First-principles data

Compound & Space group & Functional & Result \\
\hline
Ag2Hg4Cd2In2TeS9 & C2, no. 5 & HSE06 with spin-orbit coupling & energy gap Eg from HSE06 with spin-orbit interaction 0.94 eV \\
Cs2LiGaAs2 & Pmma, no. 51 & HSE06 with spin-orbit coupling & energy gap Eg from HSE06 with spin-orbit interaction 0.30 eV; E_inv (HSE06, negative for inverted bands) 0.57 eV \\
CaZnPbAs2 & R-3m, no. 166 & HSE06 with spin-orbit coupling & energy gap Eg from HSE06 with spin-orbit interaction 0.20 eV; E_inv (HSE06, negative for inverted bands) 0.20 eV \\
MgHg3Te4 & P-43m & HSE06 with spin-orbit coupling & energy gap Eg from HSE06 with spin-orbit interaction 0.47 eV; E_inv (HSE06, negative for inverted bands) 0.47 eV \\
ordered In0.8Ga0.2As & I-4, no. 82 & HSE06 with spin-orbit coupling & energy gap Eg from HSE06 with spin-orbit interaction 0.46 eV; E_inv (HSE06, negative for inverted bands) 0.46 eV \\